Computed values

| formula | space group | system | theory | remark | result |
|---|---|---|---|---|---|
| a-In–Ga–Zn–O with cation ratio In:Ga:Zn = 1:1:2 | - | O atom (bonded to 2 Ga and 1 Zn; 1.65 Å from the defect) at interstitial H (charge -1; as a hydroxyl; nearest metals Ga at 2.3 Å, Zn at 2.5 Å, Ga at 2.5 Å, Ga at 2.8 Å and Zn at 3.0 Å) | r2SCAN | not checked against measurements; a learned potential made the glass; metals trap two of the electrons, and in HSE06 such forms are almost never as stable as charge +1; includes a lasting rearrangement of the glass; without the cell's charged background, about 0.2 eV higher per unit of positive charge; with the core hole its sign may differ | initial-state O 1s binding-energy shift (relative to its element's mean in the defect-free film) -0.03 eV; initial-state O 1s binding-energy shift (relative to the same atom without the defect) 0.08 eV |
| Zn on Hf's site near the interface of amorphous HfO2 on amorphous InGaZn4O7 | - | 1.9 Å into the amorphous HfO2 from interface 2, at a site bonded to 8 O | HSE06 | one site in one model | net spin moment (charge state -2) 0.00 μB; length of the Zn atom's shortest bond, to O (charge state -2) 1.824 Å; intrinsic atomic orbital (IAO) charge of the Zn atom (charge state -2) 1.51 e |
| Cu substituting for Mo at the coincidence interface of tetragonal MoSi2(110) with N-terminated TiN(111) | - | one solute atom per 0.71 nm², matched at 4:9 surface cells, rotated by 0.1°, TiN strained by 0.9% and 0.6% | PBEsol | the same calculation in r2SCAN missed its lab check; an idealized interface, with no sites tried inside the TiN; the fracture surfaces are metastable | Rice-Wang change in the work of separation per solute atom (negative if embrittling) (solute on the MoSi2 fracture surface) -1.90 eV |
| [V(H2O)6]^3+ + NO3^- <=> [V(NO3)(H2O)5]^2+ + H2O (aqueous) | - | ligand, in any protonation state: nitrate | r2SCAN-D4/SMD//B3LYP-D4 with no outer waters | the same calculation in ωB97M-V/SMD missed its lab check; the method's mean absolute error on like measurements is 10.1 log units | log10 of the binding constant at 25 °C 7.5 |
| bare AlN(10-10) | - | ordered monolayer of the phosphonic acid C10H6F17O3P (R-PO(OH)2 → RPO3H* + H*, R = 1H,1H,2H,2H-perfluorodecyl, H* on a surface anion) | optB88-vdW on rev-vdW-DF2 geometries | this kind of calculation missed its lab check; at one density or more, protons moved, so the layer isn't quite the equation's product | packing density with the lowest energy per molecule (out of 2.16, 2.59 and 3.24) 3.24 molecules/nm² |
| R-3c α-Ga2O3 with 1.56% Hf_Ga (Hf concentration 6.5×10²⁰ cm⁻³) | - | neutral dopants in a periodic supercell, undoped r2SCAN lattice parameters | r2SCAN | not checked against measurements | change from spin-orbit coupling in the Fermi level's depth in the band (undoped host with as many electrons in rigid bands) 0.000 eV |
| (101) α-cristobalite SiO2 bearing 4.9 OCH3 groups per nm² | - | etch step (*O)3Si(OCH3) + H2O(g) → (*O)3Si(OH) + CH3OH(g) (H2O replacing OCH3), supercell cross-section 1.63 nm² | r2SCAN+rVV10 | - | length of the new Si-O bond in the product 1.62 Å |
| alpha-Al2O3 | R-3c, No. 167 | Mo on the Al site, N↑ − N↓ equivalent to 0 μB at q = +3 and 1 μB at q = +2 | DD-r2SCAN | such values missed their lab check | relaxation energy (charge +3, from the geometry of charge +2) 1.28 eV; Huang Rhys factor (charge +3, from the geometry of charge +2) 16; effective phonon energy (charge +3, along the +3/+2 configuration coordinate) 70 meV; relaxation energy (charge +2, from the geometry of charge +3) 1.33 eV; Huang Rhys factor (charge +2, from the geometry of charge +3) 17; effective phonon energy (charge +2, along the +3/+2 configuration coordinate) 69 meV |
| bare Pt(111) surface | - | ordered monolayer of the phosphonic acid C12H27O3P (R-PO(OH)2 → RPO3* + H2, R = dodecyl), grafting density 3.75 molecules/nm², 1 per simulation cell | optB88-vdW on rev-vdW-DF2 geometries | not checked against measurements; noisy by about 0.05 eV | work function of the uncoated surface 6.00 eV |
| HCOOH on the (110) surface of molybdenum precovered with 4.5 N(CH3)2 species per nm² | - | cell cross-section 1.12 nm^2 | RPBE//rev-vdW-DF2 | the same calculation in rev-vdW-DF2 missed its lab check on clean surfaces; the layer rearranges into a higher form than its reference, and a lower one may exist | adsorption energy (negative if bound) 0.34 eV; change in adsorption energy from the clean surface (positive if weaker) 1.01 eV |
| triclinic Ge4Se3S | P-1, No. 2 | Re on the Ge site, ordered alloy, Wyckoff 2i, site coordination 1 S + 2 Se, d_avg = 2.53 Å | r2SCAN+rVV10 with HSE06 band edges | spin-orbit coupling matters here, and is left out; less sure for a partly filled d or f shell | transition level above valence band (+1/0) 0.21 eV; transition level below conduction band (+1/0) 1.24 eV; transition level above valence band (0/-1) 0.53 eV; transition level below conduction band (0/-1) 0.93 eV |
| Sb2Te3 | - | recoiling Sb atom, tetradymite structure, PKA bonded to 6 Te, 140-atom supercell at 0 K, r2SCAN+rVV10 lattice, recoil about 3° off a bond axis, pointing away from that neighbour, 3° from the nearest bond direction, 127° from the c axis, impact parameter 0.2 Å with the Te atom 3.2 Å ahead | r2SCAN molecular dynamics | not checked against measurements | energy stored in the relaxed damage (after a recoil of 22.6 eV) 3.05 eV; energy stored in the relaxed damage (after a recoil of 24.8 eV) 3.36 eV |
| Ti diffusion along the Σ9 (221)[1-10] symmetric tilt grain boundary in fcc Rh | - | - | RPBE | the same calculation in r2SCAN missed its lab check | segregation energy from its most stable site in bulk Rh (negative if bound) -0.16 eV |
| single Mn adatom on θ-TaN(0001), with a full layer of NH in the places of the next N | - | unreacted on the surface | PBEsol | the same calculation in r2SCAN+rVV10 missed its lab check; rests on an intact structure that is metastable against reacting with the surface; an idealized termination | binding energy against the free atom (positive if bound) 2.99 eV |
| polar o-ZrO2 co-doped on the cation sublattice with Si (3.12%) and Ti (3.12%) | - | zero stress, single Zr30SiTiO64 SQS, lowest-energy unconstrained switching path found, 32 f.u. reversed | PBEsol | not checked against measurements; the polar phase is strongly distorted | switching barrier 1.4 meV per formula unit |
| N_O-H complex near the a-HfO2/a-In3GaZn2O8 interface | - | at a depth of 2.6 Å in amorphous In3GaZn2O8 from interface 1 | HSE06 | one site in one model; includes a wider rearrangement of the stack; the passivant doesn't stay bonded at the defect; not checked against measurements | binding energy (positive if bound) relative to a free H atom (charge +1 before and after) 3.42 eV |